formula, system, functional, remark, result
"Al vacancy near the SiO₂/Al₀.₂₅Ga₀.₇₅N interface, polar faces of Al₀.₂₅Ga₀.₇₅N", "3.9 Å into the Al0.25Ga0.75N from interface 2, the N face, (000-1), of Al0.25Ga0.75N against SiO2, at a site bonded to 4 N", HSE, one site in one model; a metastable level; the defect moves or rebonds away from this site; not converged with the cell's size; a broken-symmetry spin state; this method missed its lab check, "trap energy ET − EV for the +2/+1 transition, with respect to the Al₀.₂₅Ga₀.₇₅N valence band 1.17 eV; conduction band minimum of Al₀.₂₅Ga₀.₇₅N minus the (+2/+1) charge transition level 2.55 eV; trap energy ET − EV for the +2/+1 transition, with respect to the a-SiO₂ valence band 2.10 eV; trap level (+2/+1) below EC of a-SiO₂ 5.38 eV"
"Ga DB (3 N back-bonds) with Si on the Ga site, Si₃N₄ on polar Al₀.₂₅Ga₀.₇₅N, near-interface", "0.6 Å into the Al0.25Ga0.75N from interface 1, the metal face, (0001), of Al0.25Ga0.75N against Si3N4", TASK, one site in one model; the defect moves or rebonds away from this site; the same calculation in HSE06 missed its lab check, "trap energy ET − EV for the +2/+1 transition, with respect to the Al₀.₂₅Ga₀.₇₅N valence band 1.90 eV"